First-principles data

hexagonal HfMn₆Ga₂Sn₄ (space group P6/mmm) was studied in DFT (r2SCAN), where its average Bader charge of Hf equals 1.41 e, its average Bader charge of Mn equals 0.28 e, its average Bader charge of Ga equals -0.75 e and its average Bader charge of Sn equals -0.41 e.

monoclinic RbBeTiSe₃ (space group P2₁/m) was studied in r2SCAN+rVV10, where its average Bader charge of Rb equals 0.81 e, its average Bader charge of Be equals 1.64 e, its average Bader charge of Ti equals 1.61 e and its average Bader charge of Se equals -1.35 e.

monoclinic Sn₄SbSeS₂ (space group P2/m) was studied in r2SCAN+rVV10, where its average Bader charge of Sn equals 0.87 e, its average Bader charge of Sb equals -0.57 e, its average Bader charge of Se equals -0.91 e and its average Bader charge of S equals -0.99 e.

Within r2SCAN+rVV10, monoclinic BaPb₅Br₁₂ (space group C2/m) is found to have an average Bader charge of Ba of 1.55 e, an average Bader charge of Pb of 1.20 e and an average Bader charge of Br of -0.63 e.

Within DFT (r2SCAN), orthorhombic MoNiGa (space group Imma) is found to have an average Bader charge of Mo of 0.44 e, an average Bader charge of Ni of -0.46 e and an average Bader charge of Ga of 0.02 e.

Within DFT (r2SCAN), hexagonal Cr₄GeC₂S (space group P6̄m2) is found to have an average Bader charge of Cr of 1.21 e, an average Bader charge of Ge of -0.63 e, an average Bader charge of C of -1.58 e and an average Bader charge of S of -1.07 e.

Within DFT (r2SCAN), tetragonal Zr₅NiSb₉ (space group P4/n) is found to have an average Bader charge of Zr of 1.47 e, an average Bader charge of Ni of -0.44 e and an average Bader charge of Sb of -0.77 e.

Within DFT (r2SCAN), hexagonal Sc₃Pt₂Zn₃ (space group P6̄2m) is found to have an average Bader charge of Sc of 1.61 e, an average Bader charge of Pt of -1.87 e and an average Bader charge of Zn of -0.36 e.

Within DFT (r2SCAN), trigonal Na₂Pb₂Ge₂O₇ (space group P3̄) is found to have an average Bader charge of Na of 0.89 e, an average Bader charge of Pb of 1.27 e, an average Bader charge of Ge of 2.44 e and an average Bader charge of O of -1.31 e.

Within r2SCAN+rVV10, K3Sc2CrSe6 (space group C2/m) is found to have an average Bader charge of K of 0.78 e, an average Bader charge of Sc of 1.82 e, an average Bader charge of Cr of 1.31 e and an average Bader charge of Se of -1.22 e.

Within r2SCAN+rVV10, C12H12CoN2O6V2 (space group P-1) is found to have an average Bader charge of N of -1.33 e, an average Bader charge of H of 0.07 e, an average Bader charge of Co of 1.44 e, an average Bader charge of V of 2.25 e, an average Bader charge of C of 0.17 e and an average Bader charge of O of -1.02 e.

Within r2SCAN+rVV10, triclinic C₁₅H₈Cl₂Fe₂O₇ (space group P1̄) is found to have an average Bader charge of Fe of 0.87 e, an average Bader charge of H of 0.08 e, an average Bader charge of C of 0.42 e, an average Bader charge of O of -1.19 e and an average Bader charge of Cl of -0.22 e.

orthorhombic Sc₆Ni₂Pd (space group Immm) was studied in DFT (r2SCAN), where its average Bader charge of Sc equals 1.13 e, its average Bader charge of Ni equals -2.00 e and its average Bader charge of Pd equals -2.77 e.

Within r2SCAN+rVV10, Cs3ThBr7 (space group Cm) is found to have an average Bader charge of Cs of 0.85 e, an average Bader charge of Th of 2.48 e and an average Bader charge of Br of -0.72 e.

triclinic Na₂Cu(C₅O₅)₂·6H₂O (space group P1̄) was studied in r2SCAN+rVV10, where its average Bader charge of Na equals 0.90 e, its average Bader charge of Cu equals 1.28 e, its average Bader charge of H equals 0.63 e, its average Bader charge of C equals 0.90 e and its average Bader charge of O equals -1.23 e.

ZrIrSn (space group F-43m) was studied in DFT (r2SCAN), where its average Bader charge of Zr equals 1.73 e, its average Bader charge of Ir equals -1.91 e and its average Bader charge of Sn equals 0.19 e.